Simulation summary

formula; symmetry; system; functional; remark; ω_max(Γ) [1/cm]
Sc3Pt2Ga; P4/mmm; -; GGA-PBEsol; without LO-TO splitting; 287
Pd3FeZn2; No. 123; -; HSE06 hybrid DFT; "doubtful: the run may have ended in a false, metastable or unconverged electronic or spin state; without LO-TO splitting"; 220
Ir2Rh2Cu; No. 8; P = 10 GPa; r2SCAN meta-GGA; without LO-TO splitting; 241
cadmium hafnate; No. 148; +2.4% isotropic strain within the (10-10) plane; GGA-PBEsol; without LO-TO splitting; 627
orthorhombic chromium monoboride; -; -; r2SCAN meta-GGA; without LO-TO splitting; 835
MgCuAl; No. 74; P = 15 GPa; EAM (force field); without LO-TO splitting; 440
Si2CGe; No. 42; [001] axis strained by -2.4%, remaining dimensions unchanged; r2SCAN meta-GGA; without LO-TO splitting; 712
BaZrP2O8; No. 164; -; r2SCAN meta-GGA; without LO-TO splitting; 1207